Calculated properties

r²SCAN+rVV10 gives a bilayer of PtSSe (Se-Pt-S from the bottom) on PtS2 in AbC BaC stacking (sites lettered from the bottom, anions in capitals, strained to a common lattice) (remark: not checked against measurements) a stacking energy with respect to AbC AcB of 10.35 meV per unit cell, a van der Waals gap (distance between facing atomic planes) of 3.035 Å, an electrostatic potential jump from the vacuum below to the vacuum above of -654.7 mV, an interlayer C-mode frequency (rigid-layer approximation) of 16.5 cm⁻¹, a rigid-layer LBM frequency of 27.0 cm⁻¹ and a sheet density of electrons donated by the lower layer to the upper layer of -2.29 ×10¹² cm⁻².